{"formula": "intermediate 2 for H3PO4-aided hydrolysis of the Si–O bond of SiF3–OSi(OSiH3)3, a cluster model of SiO2, in water", "case": "3 further explicit waters, etchant at 1 mol/L, associative path; at this point: adduct", "xc": "ωB97M-V/SMD//B3LYP-D4", "Si-O WBO (bond to leaving group)": 0.67, "IAO-derived charge of the silicon center [e]": 2.00, "IAO-derived partial atomic charge on the O being displaced [e]": -1.02}
{"formula": "Si-O acid-hydrolysis TS2 of the SiO2 cluster model Si(OH)3-OSiH3 with H3O⁺ in water", "case": "4 further explicit waters, etchant at 1 mol/L, associative path; at this point: H transfer", "xc": "ωB97M-V/SMD//B3LYP-D4", "Si-O WBO (bond to leaving group)": 0.46, "IAO-derived charge of the silicon center [e]": 1.89, "IAO-derived partial atomic charge on the O being displaced [e]": -0.88}
{"formula": "second transition state for hydrolysis of the Si–O bond in the SiO2 cluster model SiF3-OSiH3 in water", "case": "2 further explicit waters, in pure water, associative path; at this point: H transfer", "xc": "ωB97M-V/SMD//B3LYP-D4", "Si-O WBO (bond to leaving group)": 0.68, "IAO-derived charge of the silicon center [e]": 2.04, "IAO-derived partial atomic charge on the O being displaced [e]": -1.02}
{"formula": "second transition state (TS2) in the mechanism by which H3PO4 cleaves the Si–O bond of Si(OH)3-OSiH3 (a cluster representing SiO2) in water", "case": "2 further explicit waters, etchant at 1 mol/L, associative path; at this point: H transfer", "xc": "ωB97M-V/SMD//B3LYP-D4", "Si-O WBO (bond to leaving group)": 0.45, "IAO-derived charge of the silicon center [e]": 1.87, "IAO-derived partial atomic charge on the O being displaced [e]": -0.90}
{"formula": "the second transition state in the aqueous cleavage of the Si-O bond of SiF2-O in the ring SiF2O(SiH2O)3 (a cluster model of SiO2) by H3PO4", "case": "3 further explicit waters, etchant at 1 mol/L, associative path; at this point: H transfer", "xc": "ωB97M-V/SMD//B3LYP-D4", "remark": "a structure keeps a stray imaginary mode", "Si-O WBO (bond to leaving group)": 0.45, "IAO-derived charge of the silicon center [e]": 1.98, "IAO-derived partial atomic charge on the O being displaced [e]": -0.90}
{"formula": "the first intermediate in the aqueous cleavage of the Si-O bond of Si(OH)2F-OH by HF with H3PO4", "case": "3 further explicit waters, etchant at 1 mol/L, its parts already together, associative path; at this point: adduct", "xc": "ωB97M-V/SMD//B3LYP-D4", "Si-O WBO (bond to leaving group)": 0.65, "IAO-derived charge of the silicon center [e]": 1.97, "IAO-derived partial atomic charge on the O being displaced [e]": -0.85}
{"formula": "the first intermediate in the aqueous cleavage of the Si-O bond of Si(CF3)(OH)2-OSiH3 (a cluster model of a low-k film or a silane's monolayer) by water (helped by H3PO4)", "case": "3 further explicit waters, etchant at 1 mol/L, associative path; at this point: adduct", "xc": "ωB97M-V/SMD//B3LYP-D4", "Si-O WBO (bond to leaving group)": 0.71, "IAO-derived charge of the silicon center [e]": 1.75, "IAO-derived partial atomic charge on the O being displaced [e]": -1.01}
{"formula": "second intermediate in the aqueous cleavage of the Si-O bond of Si(CH3)F2-OSiH3 (a cluster model of a low-k organosilicate) by HF", "case": "3 further explicit waters, etchant at 1 mol/L, associative path; at this point: adduct", "xc": "ωB97M-V/SMD//B3LYP-D4", "Si-O WBO (bond to leaving group)": 0.35, "IAO-derived charge of the silicon center [e]": 1.94, "IAO-derived partial atomic charge on the O being displaced [e]": -0.86}
{"formula": "solute SiH(GeH3)2-OH in liquid H2O", "case": "starting species, no attack yet on the dash-marked bond", "xc": "ωB97M-V/SMD//B3LYP-D4", "Si-O WBO (bond to leaving group)": 0.74, "IAO-derived charge of the silicon center [e]": 0.78, "IAO-derived partial atomic charge on the O being displaced [e]": -0.91, "highest occupied molecular orbital (HOMO) energy [eV]": -9.087, "E(LUMO) (may correspond to a diffuse state) [eV]": 0.900}
{"formula": "solute Si(CH3)F2-OSiH3 in liquid H2O", "case": "starting species, no attack yet on the dash-marked bond", "xc": "ωB97M-V/SMD//B3LYP-D4", "Si-O WBO (bond to leaving group)": 0.78, "IAO-derived charge of the silicon center [e]": 1.97, "IAO-derived partial atomic charge on the O being displaced [e]": -1.02, "highest occupied molecular orbital (HOMO) energy [eV]": -11.465, "E(LUMO) (may correspond to a diffuse state) [eV]": 0.799}
{"formula": "first transition state in the aqueous cleavage of the Si-O bond of Si(OH)2-O in the ring Si(OH)2O(SiH2O) (a cluster model of strained SiO2) by H2F3⁻", "case": "3 further explicit waters, etchant at 1 mol/L, associative path; at this point: Si-F forms", "xc": "ωB97M-V/SMD//B3LYP-D4", "Si-O WBO (bond to leaving group)": 0.61, "IAO-derived charge of the silicon center [e]": 1.91, "IAO-derived partial atomic charge on the O being displaced [e]": -1.06, "Wiberg bond index (WBI) for the incipient Si–F bond": 0.14}
{"formula": "the fourth transition state in the aqueous cleavage of the Si-O bond of Si(OH)2F-OH by water (helped by H3PO4)", "case": "3 further explicit waters, etchant at 1 mol/L, associative path; at this point: Si-O breaks", "xc": "ωB97M-V/SMD//B3LYP-D4", "Si-O WBO (bond to leaving group)": 0.23, "IAO-derived charge of the silicon center [e]": 1.95, "IAO-derived partial atomic charge on the O being displaced [e]": -0.74}
{"formula": "the second transition state in the aqueous cleavage of the Si-O bond of Si(OH)3-OAs(OH)2 (a cluster model of arsenic-doped oxide) by HF2⁻ with NH4⁺", "case": "3 further explicit waters, etchant at 1 mol/L, its parts already together, associative path; at this point: H transfer", "xc": "ωB97M-V/SMD//B3LYP-D4", "Si-O WBO (bond to leaving group)": 0.48, "IAO-derived charge of the silicon center [e]": 1.90, "IAO-derived partial atomic charge on the O being displaced [e]": -0.86}
{"formula": "first transition state in the aqueous cleavage of the Si-O bond of Si(C2H5)(CH3)2-OSiH3 (a cluster model of a silylated oxide or low-k film) by F⁻", "case": "3 further explicit waters, etchant at 1 mol/L, associative path; at this point: Si-F forms", "xc": "ωB97M-V/SMD//B3LYP-D4", "Si-O WBO (bond to leaving group)": 0.55, "IAO-derived charge of the silicon center [e]": 1.52, "IAO-derived partial atomic charge on the O being displaced [e]": -1.01, "Wiberg bond index (WBI) for the incipient Si–F bond": 0.17}
{"formula": "transition state in the aqueous cleavage of the Si-O bond of Si(CH3)3-OH (a cluster model of a low-k organosilicate) by water", "case": "3 further explicit waters, in pure water, direct path with no adduct; at this point: Si-O forms, Si-O breaks and 4 H transfers", "xc": "ωB97M-V/SMD//B3LYP-D4", "Si-O WBO (bond to leaving group)": 0.38, "IAO-derived charge of the silicon center [e]": 1.50, "IAO-derived partial atomic charge on the O being displaced [e]": -0.72, "Wiberg bond index (WBI) for the incipient Si–O bond": 0.29}
{"formula": "the first transition state in the aqueous cleavage of the Si-O bond of SiF3-OSiH3 (a cluster model of SiO2) by acid hydrolysis with H3O⁺", "case": "2 further explicit waters, etchant at 1 mol/L, associative path; at this point: Si-O forms", "xc": "ωB97M-V/SMD//B3LYP-D4", "remark": "the vibrations don't confirm a saddle", "Si-O WBO (bond to leaving group)": 0.79, "IAO-derived charge of the silicon center [e]": 2.09, "IAO-derived partial atomic charge on the O being displaced [e]": -1.02, "Wiberg bond index (WBI) for the incipient Si–O bond": 0.18}
{"formula": "fourth transition state in the aqueous cleavage of the Si-O bond of Si(OSiH3)F2-OSiH3 (a cluster model of SiO2) by F⁻", "case": "2 further explicit waters, etchant at 1 mol/L, associative path; at this point: Si-O breaks", "xc": "ωB97M-V/SMD//B3LYP-D4", "Si-O WBO (bond to leaving group)": 0.14, "IAO-derived charge of the silicon center [e]": 1.96, "IAO-derived partial atomic charge on the O being displaced [e]": -0.88}
{"formula": "the fourth transition state in the aqueous cleavage of the Si-O bond of SiF3-OGa(OH)2(H2O) (a cluster model of a silicate of Ga) by HF", "case": "3 further explicit waters, etchant at 1 mol/L, associative path; at this point: H transfer", "xc": "ωB97M-V/SMD//B3LYP-D4", "Si-O WBO (bond to leaving group)": 0.44, "IAO-derived charge of the silicon center [e]": 1.98, "IAO-derived partial atomic charge on the O being displaced [e]": -0.81}
{"formula": "first transition state in the aqueous cleavage of the Si-O bond of Si(OH)2-O in the ring Si(OH)2O(SiH2O)4 (a cluster model of SiO2) by water (helped by NH3)", "case": "3 further explicit waters, etchant at 1 mol/L, associative path; at this point: Si-O forms and H transfer", "xc": "ωB97M-V/SMD//B3LYP-D4", "Si-O WBO (bond to leaving group)": 0.64, "IAO-derived charge of the silicon center [e]": 1.87, "IAO-derived partial atomic charge on the O being displaced [e]": -1.02, "Wiberg bond index (WBI) for the incipient Si–O bond": 0.39}
{"formula": "the fifth transition state in the aqueous cleavage of the Si-O bond of SiF3-OAl(OH)3⁻ (a cluster model of a silicate of Al) by water (helped by H3PO4)", "case": "3 further explicit waters, etchant at 1 mol/L, associative path; at this point: Si-O breaks", "xc": "ωB97M-V/SMD//B3LYP-D4", "remark": "the vibrations don't confirm a saddle", "Si-O WBO (bond to leaving group)": 0.03, "IAO-derived charge of the silicon center [e]": 2.00, "IAO-derived partial atomic charge on the O being displaced [e]": -0.89}
{"formula": "second transition state in the aqueous cleavage of the Si-O bond of SiH2(SiH3)-OH (a cluster model of silicon) by water (helped by H3PO4)", "case": "3 further explicit waters, etchant at 1 mol/L, associative path; at this point: Si-O breaks and H transfer", "xc": "ωB97M-V/SMD//B3LYP-D4", "Si-O WBO (bond to leaving group)": 0.09, "IAO-derived charge of the silicon center [e]": 0.81, "IAO-derived partial atomic charge on the O being displaced [e]": -0.79}
{"formula": "the third transition state in the aqueous cleavage of the Si-O bond of Si(NH2)(OH)2-OSiH3 (a cluster model of silicon oxynitride) by H3PO4 with H3O⁺", "case": "3 further explicit waters, etchant at 1 mol/L, its parts already together, associative path; at this point: H transfer", "xc": "ωB97M-V/SMD//B3LYP-D4", "Si-O WBO (bond to leaving group)": 0.61, "IAO-derived charge of the silicon center [e]": 1.82, "IAO-derived partial atomic charge on the O being displaced [e]": -1.04}
{"formula": "2nd intermediate of Si-O scission in SiO2 wet etching (etchant H3PO4, water solvent, cluster model Si(OH)3-OSi(OH)3)", "case": "2 further explicit waters, etchant at 1 mol/L, associative path; at this point: adduct", "xc": "ωB97M-V/SMD//B3LYP-D4", "Si-O WBO (bond to leaving group)": 0.34, "IAO-derived charge of the silicon center [e]": 1.89, "IAO-derived partial atomic charge on the O being displaced [e]": -0.85}
{"formula": "IM2 (aqueous Si–O cleavage by HF2⁻, Si(OSiH3)(OH)2-OSiH3 cluster model of SiO2)", "case": "2 further explicit waters, etchant at 1 mol/L, associative path; at this point: adduct", "xc": "ωB97M-V/SMD//B3LYP-D4", "Si-O WBO (bond to leaving group)": 0.40, "IAO-derived charge of the silicon center [e]": 1.91, "IAO-derived partial atomic charge on the O being displaced [e]": -0.88, "Wiberg bond index (WBI) for the new Si-F bond": 0.50}